r²SCAN predicts that In3GaP3Sb (Pmm2) has a volume of 26.3 Å³ per atom.